| Crystal | Case | Functional | Remark | Result |
|---|---|---|---|---|
| a-InGaZnO (In:Ga:Zn = 2:1:3) | O atom (bonded to 1 In, 1 Ga and 1 Zn; 2.57 Å from the defect) at an O vacancy holding one H (charge -1; as H on metal; the missing O was bonded to 2 In and 1 Ga; nearest metals In at 1.9 Å, Ga at 1.9 Å, In at 2.4 Å, Zn at 2.6 Å and Zn at 3.3 Å) | LAK on r²SCAN geometries | such values missed their lab check; a learned potential made the glass; it may ionize in a larger cell; metals trap two of the electrons, and in HSE06 such forms are almost never as stable as charge +1 | C_Q (e²qQ/h) of ¹⁷O 4.13 MHz |
| a-InGaZnO (In:Ga:Zn = 2:3:1) | O atom (bonded to 1 In and 2 Ga; 3.29 Å from the defect) at interstitial H (charge -1; as H on metal; nearest metals Ga at 1.7 Å, In at 2.2 Å, Ga at 2.8 Å, Zn at 2.9 Å and In at 3.0 Å) | HSE06 on r²SCAN geometries | such values missed their lab check; a learned potential made the glass; usually not the lowest form at this charge; includes a lasting rearrangement of the glass | C_Q (e²qQ/h) of ¹⁷O 5.10 MHz |
| a-InGaZnO (In:Ga:Zn = 3:2:1) | O atom (bonded to 1 In, 1 Ga and 2 Zn at 1.82 to 2.36 Å), quenched, defect-free, sample ID 8 | HSE06 on r²SCAN geometries | such values missed their lab check; a learned potential made the glass | C_Q (e²qQ/h) of ¹⁷O -3.03 MHz |
| amorphous In-Ga mixed oxide with a molar In-to-Ga ratio of 1:5 | O atom (bonded to 3 Ga; 2.49 Å from the defect) at interstitial H (charge -1; as a hydroxyl; nearest metals Ga at 2.3 Å, Ga at 2.6 Å, In at 2.7 Å, Ga at 2.8 Å and Ga at 3.1 Å) | LAK on r²SCAN geometries | such values missed their lab check; a learned potential made the glass; metals trap two of the electrons, and in HSE06 such forms are almost never as stable as charge +1; the sign means little, as η is near 1 | C_Q (e²qQ/h) of ¹⁷O 5.12 MHz |
| amorphous Ga2O3 | O atom (bonded to 3 Ga at 1.83 to 1.96 Å), defect-free, quenched sample 7 | r2SCAN | such values missed their lab check; a learned potential made the glass | C_Q (e²qQ/h) of ¹⁷O 6.11 MHz; η (EFG) 0.44 |
| a-InGaZnO (In:Ga:Zn = 1:1:2) | O atom (bonded to 1 In, 1 Ga and 1 Zn; 3.56 Å from the defect) at two interstitial H from a split H2 (charge 0; as one H on metal and a hydroxyl; the metals nearest to either H are Zn at 1.6 Å, Zn at 2.5 Å, In at 2.6 Å, In at 2.6 Å and In at 2.8 Å) | r2SCAN | such values missed their lab check; a learned potential made the glass | C_Q (e²qQ/h) of ¹⁷O 5.24 MHz; η (EFG) 0.32 |
| amorphous In-Zn mixed oxide with a molar In-to-Zn ratio of 2:1 | O atom (bonded to 2 In and 1 Zn; to 3 In and 1 Zn without the defect; 1.89 Å from the defect) at an O vacancy (charge +2; the missing O was bonded to 2 In and 1 Zn; nearest metals In at 2.1 Å, Zn at 2.4 Å, In at 3.0 Å, Zn at 3.0 Å and In at 3.2 Å) | HSE06 on r²SCAN geometries | such values missed their lab check; a learned potential made the glass; includes a lasting rearrangement of the glass | C_Q (e²qQ/h) of ¹⁷O 3.70 MHz |
| a-InGaZnO (In:Ga:Zn = 1:4:1) | O atom (bonded to 2 In and 2 Ga; to 1 In and 2 Ga without the defect; 3.46 Å from the defect) at an O vacancy (charge +2; the missing O was bonded to 2 In and 1 Ga; nearest metals In at 2.3 Å, Ga at 2.7 Å, In at 2.8 Å, Ga at 3.1 Å and Ga at 3.3 Å) | LAK on r²SCAN geometries | such values missed their lab check; a learned potential made the glass | C_Q (e²qQ/h) of ¹⁷O -3.31 MHz |
| amorphous In-Zn mixed oxide with a molar In-to-Zn ratio of 1:2 | O atom (bonded to 2 In and 2 Zn; 3.48 Å from the defect) at an O vacancy holding one H (charge +1; as H on metal; the missing O was bonded to 2 In and 2 Zn; nearest metals Zn at 2.0 Å, In at 2.1 Å, Zn at 2.1 Å, In at 2.5 Å and Zn at 2.9 Å) | r2SCAN | such values missed their lab check; a learned potential made the glass; the sign means little, as η is near 1 | C_Q (e²qQ/h) of ¹⁷O -2.00 MHz; η (EFG) 0.96 |
| amorphous InGaZnO4 of low density (5.24 g/cm³) | O atom (bonded to 3 In and 1 Zn; 3.37 Å from the defect) at an O vacancy with one H 4.2 Å away (charge -1; as H on metal; the missing O was bonded to 2 In and 1 Zn; the metals nearest to the vacant site are In at 1.6 Å, In at 1.8 Å, Zn at 2.2 Å, Zn at 2.6 Å and In at 3.4 Å) | HSE06 on r²SCAN geometries | such values missed their lab check; a learned potential made the glass; metals trap two of the electrons, and in HSE06 such forms are almost never as stable as charge +1; the sign means little, as η is near 1 | C_Q (e²qQ/h) of ¹⁷O -3.68 MHz |
| amorphous Ga-Zn mixed oxide with a molar Ga-to-Zn ratio of 2:1 | O atom (bonded to 2 Ga and 1 Zn at 1.84 to 2.04 Å), quenched, defect-free, sample ID 5 | HSE06 on r²SCAN geometries | such values missed their lab check; a learned potential made the glass | C_Q (e²qQ/h) of ¹⁷O 5.08 MHz |
| amorphous Ga-Zn mixed oxide with a molar Ga-to-Zn ratio of 1:1 | O atom (bonded to 4 Zn; 3.12 Å from the defect) at interstitial H (charge +1; as a hydroxyl; nearest metals Zn at 2.3 Å, Zn at 2.3 Å, Ga at 2.4 Å, Zn at 2.5 Å and Ga at 3.0 Å) | r2SCAN | such values missed their lab check; a learned potential made the glass | C_Q (e²qQ/h) of ¹⁷O -1.18 MHz; η (EFG) 0.11 |